Computed values

[r2SCAN+rVV10] Au2GeMoO6 (C2221): atomic volume = 13.7 Å^3/atom
[DFT (r2SCAN)] SrPd3Si5 (Pmmn, #59): atomic volume = 17.3 Å^3/atom
[DFT (r2SCAN)] BaW2O7 (P21/c, #14): atomic volume = 13.7 Å^3/atom
[DFT (r2SCAN)] LiAgFeNbO5 (C2): atomic volume = 12.1 Å^3/atom